When amorphous In0.55Zn0.45O1.28 is calculated with r2SCAN+rVV10 (remark: a learned potential made the glass), the mean Born charge (In) is 3.19 e, the mean Born charge (O) is -2.13 e and the mean Born charge (Zn) is 2.14 e. We ran r2SCAN with HSE06's shift on amorphous Si0.56Al0.36Mg0.08O1.74 (remark: a learned potential made the glass) and found that its computed Tauc gap is 6.416 eV and its refractive index at 633 nm is 1.544. When amorphous Ge0.31Sb0.22Se0.47 is calculated with r2SCAN+rVV10 (remark: a learned potential made the glass; this method failed its lab check; its conductivities tend to be low), the Allen-Feldman thermal conductivity (600 K) is 0.175 W/(m K). We ran r2SCAN+rVV10 on amorphous ZrLaMgHfOxNy (Zr:La:Mg:Hf = 34:31:24:11, O:N = 88:12) (remark: a learned potential made the glass) and found that its harmonic heat capacity (100 K) is 0.169 J/(g K), its harmonic heat capacity (150 K) is 0.255 J/(g K), its harmonic heat capacity (200 K) is 0.321 J/(g K), its harmonic heat capacity (250 K) is 0.367 J/(g K), its harmonic heat capacity (300 K) is 0.400 J/(g K) and its harmonic heat capacity (400 K) is 0.440 J/(g K).